Relaxed structures from a DFT study of one He atom in amorphous GeO2

They can include metastable forms, forms that only their symmetry keeps from distorting, and reference structures, such as a clean host or a free molecule. Many lattices were held, and may come from another functional. Learned potentials proposed many of the starting structures, and made any amorphous part.

A cell of the film with one added He (36 Ge, 1 He and 72 O atoms), relaxed in r2SCAN+rVV10:
109
Lattice="11.8712 0.3366 -0.1429 0.3368 11.5012 -0.1644 -0.1429 -0.1642 11.8324" pbc="T T T"
O 8.306 4.352 -0.089
Ge 5.796 9.563 -0.142
O 2.33 9.655 -0.056
O 5.683 3.46 0.13
Ge 3.16 8.139 0.201
O 10.562 2.691 0.384
O 3.225 2.201 0.523
Ge 8.948 5.806 0.715
O 7.313 9.706 0.679
O 4.787 8.464 0.77
Ge 11.993 11.28 1.025
O 7.864 1.818 1.059
O 1.125 3.564 1.396
O 2.421 7.168 1.441
Ge 6.534 2.869 1.508
O 1.056 0.593 1.594
Ge 11.277 3.795 1.574
O 7.635 6.614 1.554
O 10.305 5.245 1.724
O 10.453 11.739 1.689
Ge 1.996 2.048 1.759
O 4.792 5.699 2
O 0.315 9.477 2.143
O 9.385 8.816 2.229
Ge 7.848 9.647 2.35
Ge 8.67 0.989 2.386
O 5.44 1.884 2.45
O 7.138 4.122 2.584
Ge 6.469 5.726 2.582
Ge 3.446 6.593 2.742
O 7.991 11.282 2.929
Ge 10.923 9.123 3.021
O 11.507 2.987 3.126
O 2.766 1.861 3.328
O 11.452 7.477 3.338
O 4.148 7.963 3.583
O 6.709 9.153 3.559
O 8.884 2.078 3.73
O 2.193 5.777 3.704
Ge 4.402 2.294 3.785
O 4.379 4.014 4.232
O 6.52 6.422 4.189
Ge 10.361 2.732 4.394
Ge 5.719 7.991 4.359
Ge 0.957 6.771 4.478
O 10.59 10.051 4.496
O 1.682 8.339 4.862
O 9.871 4.273 5.09
O 5.031 1.506 5.235
O 11.036 1.682 5.627
O 7.079 3.559 5.595
Ge 3.8 4.477 5.835
O 0.236 6.058 5.922
O 3.848 6.222 5.856
O 5.491 8.446 6.038
O 2.14 4.008 6.077
Ge 10.412 9.805 6.229
Ge 8.591 4.116 6.279
Ge 5.91 2.512 6.4
Ge 1.716 9.088 6.432
O 2.289 10.736 6.376
O 9.316 8.456 6.557
O 8.316 5.7 6.946
O 9.804 11.31 6.942
Ge 1.036 4.967 7.035
Ge 4.351 7.471 6.974
O 11.966 9.427 6.957
O 4.74 3.659 7.071
Ge 10.167 1.432 7.151
O 9.031 2.778 7.372
O 2.916 8.338 7.511
O 6.624 1.436 7.576
Ge 9.066 7.114 7.664
O 2.075 1.637 7.769
O 0.032 3.758 7.796
Ge 2.795 11.449 7.901
O 1.908 5.904 8.241
O 5.185 6.663 8.263
O 4.437 10.941 8.312
O 11.271 1.523 8.512
O 10.549 6.682 8.511
Ge 0.716 2.354 8.635
O 7.929 7.543 8.917
Ge 7.067 1.892 9.226
O 6.492 3.56 9.338
O 1.848 11.016 9.339
Ge 6.315 7.209 9.477
O 0.699 8.344 9.58
He 9.126 10.114 9.606
Ge 1.514 6.779 9.704
O 3.966 1.732 9.795
O 8.684 1.873 9.944
O 10.307 4.213 9.942
Ge 4.713 0.165 9.976
O 6.426 0.501 10.082
Ge 10.631 5.933 10.11
O 5.856 8.784 10.063
O 1.291 2.805 10.233
O 3.727 4.343 10.404
Ge 1.133 9.833 10.397
O 3.044 7.094 10.508
Ge 5.496 4.347 10.56
O 0.438 5.806 10.712
O 6.159 5.97 10.725
Ge 2.969 2.782 10.775
Ge 9.349 3.127 10.948
O 11.638 10.859 11.124
O 9.53 6.652 11.297
O 4.749 10.866 11.346

A cell of the film with one added He (36 Ge, 1 He and 72 O atoms), relaxed in r2SCAN+rVV10:
109
Lattice="11.8712 0.3366 -0.1429 0.3368 11.5012 -0.1644 -0.1429 -0.1642 11.8324" pbc="T T T"
O 8.35 4.389 -0.112
O 2.314 9.595 -0.052
O 5.747 3.465 0.175
Ge 3.178 8.09 0.158
O 10.643 2.712 0.293
O 3.262 2.15 0.518
O 7.331 9.602 0.553
Ge 9.011 5.823 0.711
O 4.813 8.404 0.701
He 6.125 0.49 0.782
Ge 12.026 11.26 1.005
O 8.017 1.962 1.132
O 1.168 3.537 1.417
O 2.455 7.087 1.38
Ge 11.31 3.768 1.545
O 7.69 6.65 1.527
O 1.106 0.551 1.595
Ge 6.632 2.945 1.563
O 10.348 5.223 1.726
O 10.486 11.736 1.652
Ge 2.033 2.014 1.758
O 4.854 5.694 1.999
O 0.328 9.453 2.123
O 9.4 8.805 2.181
Ge 7.844 9.607 2.232
Ge 8.715 0.968 2.402
O 5.545 1.965 2.513
O 7.248 4.202 2.62
Ge 6.53 5.783 2.583
Ge 3.469 6.56 2.709
O 7.944 11.259 2.765
Ge 10.928 9.109 2.993
O 11.485 2.886 3.063
O 2.82 1.845 3.319
O 11.455 7.465 3.323
O 6.671 9.166 3.434
O 4.134 7.962 3.529
O 2.206 5.756 3.666
Ge 4.436 2.321 3.798
O 8.929 1.895 3.866
O 4.408 4.04 4.234
O 6.545 6.484 4.185
Ge 5.703 8.038 4.306
Ge 10.408 2.662 4.394
Ge 0.97 6.743 4.447
O 10.58 10.039 4.465
O 1.696 8.307 4.848
O 9.908 4.224 5.031
O 5.027 1.522 5.258
O 7.107 3.542 5.575
O 11.14 1.679 5.651
Ge 3.839 4.498 5.838
O 3.844 6.245 5.82
O 0.247 6 5.874
O 5.462 8.506 5.979
O 2.188 3.986 6.067
Ge 8.635 4.082 6.231
Ge 10.414 9.781 6.198
O 2.223 10.726 6.35
Ge 5.935 2.518 6.406
Ge 1.709 9.059 6.416
O 9.297 8.451 6.536
O 8.382 5.679 6.872
Ge 4.365 7.494 6.93
O 11.954 9.35 6.925
O 9.839 11.293 6.92
Ge 1.064 4.938 7.004
Ge 10.214 1.408 7.138
O 4.79 3.694 7.074
O 9.075 2.754 7.333
O 2.938 8.355 7.497
O 6.653 1.435 7.571
Ge 9.111 7.083 7.623
O 2.083 1.628 7.753
O 0.063 3.746 7.791
Ge 2.791 11.435 7.852
O 1.936 5.912 8.181
O 5.247 6.635 8.154
O 4.456 10.959 8.194
O 11.288 1.505 8.524
O 10.603 6.688 8.472
Ge 0.732 2.338 8.634
O 7.995 7.425 8.922
Ge 7.069 1.863 9.233
O 1.909 10.991 9.331
O 6.489 3.526 9.357
Ge 6.349 7.143 9.409
O 0.721 8.338 9.546
Ge 1.538 6.771 9.651
O 3.99 1.702 9.782
Ge 4.711 0.116 9.894
O 8.684 1.868 9.949
O 10.289 4.229 9.867
O 5.881 8.729 9.947
O 6.425 0.447 10.052
Ge 10.664 5.933 10.073
O 1.309 2.772 10.236
O 3.742 4.302 10.441
O 3.073 7.088 10.442
Ge 1.164 9.816 10.379
Ge 5.51 4.319 10.586
O 0.48 5.777 10.657
O 6.144 5.955 10.694
Ge 2.987 2.733 10.774
Ge 9.369 3.146 10.913
O 11.674 10.861 11.099
O 4.67 10.724 11.191
O 9.62 6.663 11.304
Ge 5.658 9.319 11.578

A cell of the film with one added He (36 Ge, 1 He and 72 O atoms), relaxed in r2SCAN+rVV10:
109
Lattice="11.8669 0.0564 -0.0506 0.0564 12.0589 -0.1648 -0.0507 -0.1647 12.2293" pbc="T T T"
O 11.415 9.008 -0.119
Ge 1.873 4.718 -0.033
Ge 8.581 6.634 -0.036
O 1.719 0.51 0.138
Ge 7.885 3.449 0.212
Ge 11.71 7.198 0.158
O 7.687 5.173 0.282
O 10.191 6.406 0.576
O 4.928 7.23 0.595
Ge 6.137 8.485 0.781
O 1.017 5.962 0.853
O 7.78 7.901 0.888
O 2.219 3.397 1.071
Ge 11.505 9.738 1.462
O 3.678 11.18 1.507
Ge 2.094 11.943 1.572
O 7.56 2.804 1.797
O 0.837 10.821 2.038
O 11.811 8.038 2.068
O 10.005 10.314 2.101
O 5.807 9.361 2.256
Ge 2.547 2.868 2.693
Ge 4.337 10.15 2.773
O 2.052 1.188 2.902
O 4.272 3.048 2.976
O 2.996 9.048 3.045
O 9.095 0.708 3.081
Ge 8.026 2.069 3.295
He 7.165 5.726 3.279
Ge 9.59 11.216 3.557
Ge 11.194 7.45 3.653
O 9.467 7.698 3.681
O 2.438 6.45 3.761
O 11.543 5.765 3.942
O 1.617 3.654 3.953
O 6.535 1.58 4.079
O 4.865 11.118 4.116
O 8.235 10.317 4.228
O 8.902 3.211 4.31
Ge 2.235 8.112 4.293
Ge 5.116 2.558 4.431
Ge 1.325 5.278 4.467
O 0.486 8.384 4.62
O 10.865 11.2 4.781
Ge 8.642 8.731 4.871
O 5.565 4.034 5.273
O 4.029 1.592 5.42
O 7.121 8.103 5.438
Ge 4.049 11.91 5.447
O 2.459 11.218 5.691
O 2.868 8.438 5.887
Ge 9.194 2.966 6.017
O 9.922 8.83 6.079
O 1.615 5.373 6.182
Ge 10.841 10.32 6.335
O 10.419 4.132 6.452
O 9.827 1.426 6.579
Ge 6.513 4.225 6.744
O 7.569 5.638 6.689
Ge 2.226 9.826 6.785
O 7.668 2.93 6.91
O 4.811 11.447 6.925
Ge 6.923 7.254 6.962
O 0.523 10.012 7.109
O 7.396 0.028 7.212
O 5.204 7.023 7.28
O 10.03 11.095 7.686
Ge 8.984 0.46 7.79
Ge 1.494 6.051 7.779
Ge 11.142 4.012 8.047
O 5.448 4.295 8.127
Ge 6.042 11.836 8.052
O 0.595 2.793 8.241
O 1.27 7.736 8.2
O 7.753 8.177 8.175
O 3.207 9.754 8.228
O 11.819 5.573 8.36
Ge 4.68 5.835 8.488
O 2.962 5.545 8.589
O 10.454 8.455 8.914
O 6.185 10.418 9.066
O 5.558 1.145 9.238
O 9.894 3.659 9.238
O 8.754 1.085 9.427
Ge 8.842 8.259 9.536
Ge 0.197 8.154 9.583
O 2.343 1.29 9.821
Ge 0.935 2.309 9.905
Ge 2.739 9.545 9.899
O 5.267 6.418 10.035
O 0.99 9.664 10.056
Ge 9.836 2.209 10.247
O 11.401 1.436 10.385
O 8.596 6.791 10.469
O 8.494 9.677 10.523
O 0.251 6.815 10.722
Ge 6.889 10.373 10.664
O 3.589 10.869 10.666
O 3.055 8.05 10.771
O 0.97 3.776 10.874
Ge 5.894 1.256 10.963
Ge 2.98 0.42 11.204
O 6.627 2.794 11.279
Ge 4.086 6.733 11.299
O 6.9 -0.079 11.546
O 3.304 5.195 11.544
O 5.854 9.313 11.587
O 4.366 1.277 11.836
O 9.373 2.662 11.87

A cell of the film with one added He (36 Ge, 1 He and 72 O atoms), relaxed in r2SCAN+rVV10:
109
Lattice="11.8669 0.0564 -0.0506 0.0564 12.0589 -0.1648 -0.0507 -0.1647 12.2293" pbc="T T T"
O 11.411 9.005 -0.12
Ge 1.874 4.717 -0.032
Ge 8.58 6.636 -0.03
O 1.717 0.515 0.137
Ge 7.885 3.451 0.212
Ge 11.71 7.196 0.159
O 7.687 5.175 0.291
O 10.191 6.405 0.58
O 4.93 7.23 0.594
Ge 6.136 8.487 0.781
O 1.016 5.959 0.856
O 7.779 7.903 0.895
O 2.224 3.395 1.07
Ge 11.503 9.737 1.46
O 3.672 11.181 1.504
Ge 2.09 11.946 1.571
O 7.563 2.799 1.796
O 0.829 10.827 2.034
O 11.816 8.038 2.067
O 10.002 10.306 2.103
O 5.802 9.363 2.256
Ge 2.552 2.867 2.691
Ge 4.333 10.154 2.771
O 2.051 1.189 2.903
O 4.279 3.042 2.972
O 2.99 9.057 3.047
O 9.094 0.701 3.078
Ge 8.029 2.065 3.294
Ge 9.588 11.21 3.557
Ge 11.196 7.448 3.652
O 9.469 7.694 3.681
O 2.443 6.454 3.763
O 11.548 5.763 3.938
O 1.629 3.658 3.952
O 6.539 1.578 4.081
O 4.864 11.125 4.111
O 8.234 10.311 4.231
O 8.91 3.205 4.307
Ge 2.235 8.115 4.295
Ge 5.12 2.559 4.43
Ge 1.331 5.28 4.466
O 0.485 8.381 4.622
O 10.863 11.193 4.781
Ge 8.644 8.726 4.872
O 5.574 4.037 5.266
O 4.029 1.596 5.419
O 7.125 8.093 5.438
Ge 4.048 11.914 5.444
He 0.608 1.496 5.578
O 2.461 11.216 5.687
O 2.869 8.439 5.889
Ge 9.197 2.964 6.015
O 9.924 8.824 6.081
O 1.614 5.373 6.182
Ge 10.839 10.316 6.337
O 10.422 4.13 6.45
O 9.825 1.422 6.579
Ge 6.516 4.226 6.742
O 7.575 5.636 6.703
Ge 2.227 9.828 6.785
O 7.669 2.928 6.903
O 4.809 11.451 6.925
Ge 6.927 7.253 6.967
O 0.524 10.017 7.109
O 7.393 0.027 7.212
O 5.207 7.02 7.281
O 10.024 11.09 7.686
Ge 8.982 0.457 7.791
Ge 1.494 6.053 7.779
Ge 11.142 4.015 8.047
O 5.442 4.29 8.119
Ge 6.039 11.837 8.052
O 0.597 2.799 8.245
O 1.27 7.737 8.202
O 7.753 8.181 8.178
O 3.207 9.76 8.229
O 11.818 5.576 8.359
Ge 4.68 5.832 8.487
O 2.962 5.546 8.589
O 10.455 8.455 8.918
O 6.181 10.42 9.067
O 5.557 1.148 9.238
O 9.891 3.661 9.233
O 8.752 1.086 9.426
Ge 8.842 8.262 9.54
Ge 0.198 8.154 9.587
O 2.34 1.285 9.819
Ge 0.934 2.307 9.906
Ge 2.741 9.546 9.9
O 5.271 6.41 10.035
O 0.993 9.663 10.061
Ge 9.834 2.212 10.244
O 11.398 1.436 10.383
O 8.593 6.796 10.476
O 8.494 9.685 10.522
O 0.255 6.813 10.724
Ge 6.889 10.378 10.665
O 3.589 10.869 10.672
O 3.061 8.049 10.767
O 0.97 3.774 10.876
Ge 5.892 1.26 10.962
Ge 2.979 0.42 11.205
O 6.625 2.799 11.281
Ge 4.089 6.731 11.297
O 6.898 -0.075 11.547
O 3.305 5.195 11.545
O 5.857 9.314 11.587
O 4.364 1.281 11.835
O 9.373 2.667 11.866

A cell of the film with one added He (36 Ge, 1 He and 72 O atoms), relaxed in r2SCAN+rVV10:
109
Lattice="11.8669 0.0564 -0.0506 0.0564 12.0589 -0.1648 -0.0507 -0.1647 12.2293" pbc="T T T"
O 11.4 9.002 -0.118
Ge 1.867 4.716 -0.033
Ge 8.573 6.634 -0.027
O 1.709 0.522 0.132
Ge 7.881 3.447 0.207
Ge 11.702 7.194 0.16
O 7.682 5.171 0.291
O 10.184 6.403 0.584
O 4.919 7.237 0.599
Ge 6.13 8.489 0.781
O 1.006 5.955 0.855
O 7.771 7.901 0.896
O 2.214 3.396 1.073
Ge 11.497 9.735 1.461
O 3.661 11.181 1.497
Ge 2.081 11.95 1.565
O 7.557 2.791 1.789
O 0.818 10.833 2.029
O 11.813 8.038 2.069
O 9.996 10.303 2.106
O 5.795 9.371 2.253
Ge 2.545 2.869 2.693
Ge 4.321 10.156 2.768
O 2.045 1.19 2.901
O 4.271 3.049 2.974
O 2.98 9.053 3.039
O 9.082 0.7 3.082
He 6.544 6.115 3.141
Ge 8.016 2.064 3.292
Ge 9.581 11.209 3.559
Ge 11.193 7.445 3.654
O 9.465 7.688 3.683
O 2.444 6.453 3.767
O 11.549 5.761 3.939
O 1.625 3.654 3.961
O 6.526 1.581 4.08
O 4.837 11.13 4.111
O 8.228 10.307 4.232
O 8.896 3.207 4.303
Ge 2.232 8.115 4.295
Ge 5.109 2.563 4.433
Ge 1.33 5.279 4.47
O 0.482 8.378 4.625
O 10.855 11.192 4.784
Ge 8.64 8.722 4.872
O 5.563 4.037 5.276
O 4.016 1.603 5.422
O 7.121 8.089 5.44
Ge 4.027 11.921 5.445
O 2.437 11.233 5.699
O 2.869 8.454 5.884
Ge 9.191 2.962 6.009
O 9.92 8.819 6.081
O 1.616 5.375 6.185
Ge 10.831 10.313 6.338
O 10.417 4.128 6.441
O 9.82 1.419 6.573
Ge 6.511 4.223 6.749
O 7.57 5.633 6.707
Ge 2.216 9.833 6.787
O 7.666 2.926 6.904
O 4.798 11.452 6.919
Ge 6.922 7.25 6.969
O 0.512 10.008 7.114
O 7.384 0.028 7.205
O 5.202 7.014 7.283
O 10.009 11.086 7.684
Ge 8.972 0.458 7.785
Ge 1.492 6.048 7.784
Ge 11.138 4.011 8.037
Ge 6.03 11.837 8.046
O 5.443 4.288 8.132
O 0.594 2.796 8.235
O 1.268 7.732 8.206
O 7.746 8.179 8.181
O 3.195 9.765 8.231
O 11.813 5.572 8.357
Ge 4.678 5.83 8.494
O 2.96 5.54 8.595
O 10.449 8.449 8.915
O 6.172 10.421 9.062
O 5.55 1.149 9.23
O 9.886 3.657 9.222
O 8.744 1.085 9.42
Ge 8.837 8.26 9.54
Ge 0.192 8.15 9.586
O 2.334 1.281 9.81
Ge 0.931 2.307 9.898
Ge 2.732 9.545 9.901
O 5.265 6.414 10.04
O 0.983 9.659 10.063
Ge 9.828 2.211 10.236
O 11.394 1.437 10.374
O 8.587 6.796 10.478
O 8.489 9.686 10.518
O 0.246 6.81 10.725
Ge 6.882 10.377 10.659
O 3.579 10.867 10.675
O 3.051 8.046 10.766
O 0.97 3.772 10.87
Ge 5.886 1.26 10.955
Ge 2.972 0.421 11.2
O 6.619 2.798 11.275
Ge 4.082 6.733 11.302
O 6.891 -0.076 11.54
O 3.299 5.196 11.55
O 5.853 9.312 11.583
O 4.357 1.282 11.827
O 9.369 2.668 11.858

A cell of the film with one added He (36 Ge, 1 He and 72 O atoms), relaxed in r2SCAN+rVV10:
109
Lattice="11.8669 0.0564 -0.0506 0.0564 12.0589 -0.1648 -0.0507 -0.1647 12.2293" pbc="T T T"
O 11.386 8.994 -0.118
Ge 1.866 4.709 -0.026
Ge 8.567 6.637 -0.011
O 1.712 0.551 0.13
Ge 7.89 3.447 0.201
Ge 11.699 7.187 0.168
O 7.682 5.168 0.303
O 10.178 6.408 0.603
O 4.912 7.239 0.596
Ge 6.12 8.493 0.786
O 0.997 5.941 0.864
O 7.758 7.897 0.916
O 2.225 3.4 1.086
Ge 11.492 9.734 1.457
O 3.646 11.188 1.483
Ge 2.07 11.965 1.56
O 7.578 2.77 1.776
He 11.118 3.126 2.043
O 0.792 10.859 2.009
O 11.829 8.041 2.07
O 9.987 10.275 2.116
O 5.775 9.379 2.253
Ge 2.559 2.87 2.703
Ge 4.304 10.173 2.762
O 2.046 1.194 2.909
O 4.289 3.035 2.972
O 2.953 9.085 3.043
O 9.089 0.68 3.08
Ge 8.031 2.052 3.285
Ge 9.577 11.19 3.563
Ge 11.203 7.441 3.651
O 9.474 7.676 3.684
O 2.46 6.471 3.774
O 11.57 5.757 3.927
O 1.666 3.662 3.985
O 6.542 1.575 4.076
O 4.819 11.159 4.095
O 8.225 10.289 4.24
O 8.918 3.191 4.295
Ge 2.231 8.131 4.303
Ge 5.133 2.567 4.432
Ge 1.351 5.29 4.473
O 0.481 8.376 4.633
O 10.853 11.176 4.786
Ge 8.644 8.704 4.875
O 5.606 4.046 5.259
O 4.047 1.623 5.445
O 7.127 8.063 5.441
Ge 4.031 11.94 5.45
O 2.432 11.276 5.718
O 2.879 8.491 5.883
Ge 9.211 2.949 6.002
O 9.919 8.805 6.089
O 1.627 5.402 6.188
Ge 10.828 10.3 6.342
O 10.445 4.113 6.424
O 9.835 1.407 6.573
Ge 6.534 4.217 6.748
O 7.592 5.627 6.738
Ge 2.219 9.864 6.79
O 7.687 2.918 6.899
O 4.817 11.432 6.903
Ge 6.931 7.242 6.98
O 0.513 10.003 7.116
O 7.391 0.025 7.201
O 5.21 7.001 7.291
O 10.008 11.075 7.688
Ge 8.979 0.452 7.784
Ge 1.502 6.05 7.795
Ge 11.156 4.007 8.026
Ge 6.036 11.83 8.04
O 5.447 4.268 8.117
O 0.616 2.797 8.23
O 1.282 7.732 8.225
O 7.747 8.181 8.19
O 3.19 9.797 8.238
O 11.819 5.571 8.355
Ge 4.686 5.809 8.494
O 2.967 5.526 8.599
O 10.454 8.438 8.923
O 6.174 10.418 9.063
O 5.556 1.144 9.223
O 9.894 3.649 9.198
O 8.747 1.082 9.418
Ge 8.841 8.259 9.549
Ge 0.196 8.144 9.598
O 2.341 1.268 9.801
Ge 0.942 2.3 9.893
Ge 2.732 9.546 9.905
O 5.276 6.38 10.045
O 0.984 9.654 10.079
Ge 9.835 2.211 10.223
O 11.398 1.431 10.354
O 8.584 6.801 10.495
O 8.496 9.691 10.519
O 0.25 6.802 10.736
O 3.066 8.036 10.741
Ge 6.887 10.377 10.659
O 3.577 10.859 10.698
Ge 5.894 1.26 10.947
O 0.975 3.755 10.88
Ge 2.978 0.421 11.2
O 6.631 2.797 11.266
Ge 4.086 6.724 11.295
O 6.894 -0.076 11.539
O 3.294 5.194 11.553
O 5.86 9.308 11.581
O 4.364 1.288 11.818
O 9.382 2.685 11.842

A cell of the film with one added He (36 Ge, 1 He and 72 O atoms), relaxed in r2SCAN+rVV10:
109
Lattice="11.8669 0.0564 -0.0506 0.0564 12.0589 -0.1648 -0.0507 -0.1647 12.2293" pbc="T T T"
Ge 8.574 6.649 -0.056
O 11.419 9.016 -0.135
Ge 1.878 4.731 -0.046
O 1.712 0.53 0.129
Ge 11.705 7.205 0.134
Ge 7.869 3.471 0.193
O 7.669 5.195 0.262
O 10.186 6.414 0.553
O 4.922 7.256 0.587
O 1.012 5.972 0.834
Ge 6.138 8.505 0.763
O 7.78 7.918 0.872
O 2.215 3.412 1.062
Ge 11.513 9.744 1.447
O 3.68 11.222 1.498
Ge 2.087 11.966 1.565
O 7.554 2.825 1.78
O 0.843 10.828 2.026
O 11.81 8.045 2.053
O 10.014 10.328 2.083
O 5.814 9.396 2.23
Ge 2.55 2.884 2.681
Ge 4.343 10.179 2.752
O 2.032 1.211 2.895
O 4.28 3.049 2.947
O 9.104 0.728 3.046
O 3.003 9.075 3.016
Ge 8.034 2.087 3.272
Ge 9.602 11.24 3.533
Ge 11.201 7.469 3.645
O 2.445 6.483 3.738
O 9.472 7.714 3.672
O 1.642 3.682 3.95
O 11.559 5.789 3.951
O 6.548 1.598 4.066
O 4.871 11.134 4.103
O 8.243 10.345 4.204
O 8.917 3.228 4.283
Ge 2.242 8.145 4.27
Ge 5.125 2.575 4.406
Ge 1.348 5.306 4.46
O 0.493 8.416 4.599
O 10.873 11.23 4.761
Ge 8.647 8.761 4.85
O 5.565 4.057 5.245
O 4.037 1.61 5.391
O 7.12 8.143 5.416
Ge 4.054 11.931 5.429
O 2.459 11.253 5.679
O 2.881 8.476 5.861
Ge 9.201 2.987 5.991
O 9.927 8.862 6.059
O 1.661 5.402 6.17
Ge 10.847 10.349 6.315
O 10.425 4.152 6.435
O 9.826 1.445 6.557
O 7.573 5.676 6.65
Ge 6.522 4.262 6.71
Ge 2.231 9.855 6.766
O 7.673 2.963 6.878
Ge 6.925 7.29 6.938
O 4.816 11.463 6.906
O 0.527 10.028 7.089
O 7.399 0.047 7.196
O 5.208 7.058 7.271
He 3.242 2.783 7.67
O 10.039 11.122 7.67
Ge 8.987 0.483 7.772
Ge 1.512 6.067 7.769
Ge 11.141 4.029 8.033
Ge 6.045 11.851 8.036
O 5.474 4.333 8.106
O 0.575 2.791 8.232
O 1.276 7.751 8.184
O 7.758 8.205 8.154
O 3.204 9.784 8.214
O 11.834 5.584 8.336
Ge 4.695 5.864 8.478
O 2.978 5.572 8.59
O 10.455 8.467 8.891
O 6.183 10.432 9.048
O 5.557 1.158 9.222
O 9.89 3.69 9.224
O 8.749 1.114 9.405
Ge 8.844 8.276 9.517
Ge 0.197 8.166 9.562
O 2.323 1.278 9.806
Ge 0.928 2.314 9.896
Ge 2.736 9.556 9.883
O 5.28 6.435 10.03
O 0.988 9.674 10.042
Ge 9.827 2.238 10.231
O 11.388 1.46 10.388
O 8.591 6.81 10.45
O 8.498 9.698 10.502
Ge 6.891 10.386 10.645
O 0.246 6.824 10.699
O 3.054 8.055 10.742
O 3.582 10.871 10.668
Ge 5.887 1.265 10.948
O 0.99 3.789 10.85
Ge 2.97 0.424 11.193
O 6.61 2.809 11.265
Ge 4.09 6.749 11.287
O 6.897 -0.068 11.53
O 3.313 5.212 11.543
O 5.857 9.319 11.56
O 4.356 1.288 11.816
O 9.359 2.693 11.851

A cell of the film with one added He (36 Ge, 1 He and 72 O atoms), relaxed in r2SCAN+rVV10:
109
Lattice="11.8669 0.0564 -0.0506 0.0564 12.0589 -0.1648 -0.0507 -0.1647 12.2293" pbc="T T T"
O 11.356 8.977 -0.096
Ge 1.843 4.702 0.006
Ge 8.547 6.62 -0.008
O 1.686 0.521 0.155
Ge 7.846 3.44 0.227
Ge 11.671 7.172 0.183
O 7.641 5.164 0.3
O 10.156 6.374 0.604
O 4.903 7.226 0.63
Ge 6.113 8.479 0.81
O 0.978 5.942 0.89
O 7.754 7.887 0.925
O 2.186 3.38 1.108
Ge 11.455 9.716 1.481
O 3.623 11.162 1.502
Ge 2.045 11.934 1.585
O 7.529 2.79 1.814
O 0.781 10.816 2.038
O 11.774 8.023 2.097
O 9.961 10.293 2.131
O 5.769 9.367 2.277
Ge 2.516 2.846 2.726
Ge 4.29 10.15 2.778
O 2.012 1.167 2.931
O 4.244 3.012 3.005
O 9.072 0.701 3.103
He 6.31 6.02 3.125
O 2.953 9.046 3.063
Ge 8 2.061 3.314
Ge 9.56 11.208 3.584
Ge 11.17 7.437 3.688
O 9.442 7.684 3.727
O 2.421 6.447 3.785
O 1.603 3.642 3.993
O 11.529 5.754 3.977
O 6.514 1.569 4.105
O 4.802 11.147 4.104
O 8.879 3.206 4.324
Ge 2.21 8.108 4.321
O 8.206 10.312 4.26
Ge 5.093 2.542 4.462
Ge 1.314 5.27 4.497
O 0.462 8.371 4.653
O 10.839 11.189 4.805
Ge 8.615 8.728 4.907
O 5.548 4.028 5.286
O 4.02 1.59 5.48
O 7.091 8.102 5.47
Ge 4.019 11.905 5.472
O 2.424 11.235 5.739
O 2.857 8.452 5.906
Ge 9.174 2.963 6.031
O 9.89 8.832 6.12
O 1.62 5.374 6.209
Ge 10.817 10.316 6.365
O 10.398 4.128 6.472
O 9.806 1.423 6.597
O 7.542 5.637 6.716
Ge 6.492 4.221 6.759
Ge 2.204 9.828 6.814
O 7.65 2.929 6.927
O 4.825 11.385 6.91
Ge 6.895 7.253 6.994
O 0.498 9.987 7.133
O 7.382 0.015 7.235
O 5.179 7.019 7.327
O 10.022 11.103 7.719
Ge 8.966 0.46 7.813
Ge 1.486 6.039 7.81
Ge 11.121 4.01 8.067
O 5.423 4.28 8.14
Ge 6.022 11.809 8.062
O 1.266 7.722 8.236
O 7.733 8.172 8.204
O 0.57 2.788 8.267
O 3.177 9.769 8.261
O 11.802 5.57 8.375
Ge 4.664 5.818 8.526
O 2.946 5.525 8.629
O 10.439 8.435 8.935
O 6.161 10.4 9.088
O 5.524 1.119 9.243
O 9.871 3.665 9.258
O 8.725 1.094 9.444
Ge 0.179 8.129 9.611
Ge 8.827 8.252 9.561
O 2.31 1.27 9.838
Ge 0.908 2.299 9.931
Ge 2.716 9.527 9.93
O 5.256 6.377 10.08
O 0.969 9.636 10.1
Ge 9.808 2.215 10.267
O 11.369 1.433 10.407
O 8.574 6.79 10.5
O 8.482 9.677 10.54
Ge 6.873 10.362 10.684
O 3.558 10.85 10.708
O 0.229 6.791 10.752
O 3.048 8.024 10.78
O 0.951 3.764 10.902
Ge 5.864 1.241 10.967
Ge 2.951 0.407 11.225
O 6.597 2.781 11.287
Ge 4.069 6.711 11.334
O 6.876 -0.087 11.558
O 3.279 5.182 11.597
O 5.844 9.298 11.608
O 4.339 1.268 11.845
O 9.342 2.669 11.888
